Compound & Space group & Case & Theory & Remark & E$_{vac}$ − E$_F$ [eV] \\
\hline
WMo4S4Se6 & - & As substituting for S (site 4 of 4) in a sheet, 25% As & DFT-HSE06 & doubtful: the k-mesh, or the interpolation on it, may be too coarse & 5.88 \\
PtPd8Sn2 & Immm & (001) surface, 11.8 Å film & r2SCAN+SOC & - & 4.82 \\
Ba2Pt6SiAs & R-3m & (11-20) surface, 6.7 Å film & DFT-HSE06 & - & 4.31 \\
CuLa$_2$Si$_2$(010) surface & C2/m & d$_{slab}$ = 8.4 Å & DFT-r2SCAN & - & 3.07 \\
MnTiSe$_4$ & C2/m & 2D slab, 2 monolayers & vdW-DF & - & 5.45 \\
GaCoTi$_2$(110) surface & P4/mmm & d$_{slab}$ = 9.8 Å & DFT-PBEsol & - & 4.23 \\
Al$_2$CoRu$_2$(001) surface & I4/mmm & d$_{slab}$ = 7.0 Å & DFT-r2SCAN & doubtful & 3.32 \\
beta-Co$_2$P$_2$O$_7$(110) surface & - & d$_{slab}$ = 5.0 Å & DFT-PBEsol & - & 5.58 \\
CaZn2Al2 & - & (100) film, about 8 Å thick, with Ga for the outermost Al & DFT-HSE06 & doubtful & 3.83 \\
Ti3V2N4 & C2/m & (110) surface, 11.1 Å film & DFT-PBEsol & - & 3.89 \\
ZnTaTiC(11$\bar{2}$0) surface & R3m & d$_{slab}$ = 7.7 Å & DFT-r2SCAN & - & 3.23 \\
CaTaGe & P4/nmm & (101) surface, 10.8 Å film & r2SCAN+SOC & - & 2.39 \\